[r2SCAN+rVV10] amorphous phase of Hf2Si2O5N2, reaction Hf-O + H2 → Hf-H + H-O of one molecule with one Hf-O bond, at one 2.11 Å bond picked for a low product, with the attacked Hf bonded to 4 O and 2 N, and the leaving O to 3 Hf at angles of 91° and 122° to the bond, in the product (remark: a learned potential made the glass; other bonds change too): Hf(attacked)–O(leaving) distance = 3.94 angstrom, distance between the attacked Hf and the attacking H of the molecule = 1.96 angstrom, internuclear distance r between the attacking and transferred H atoms of the molecule = 3.09 angstrom, distance between the leaving O and the transferred H = 1.00 angstrom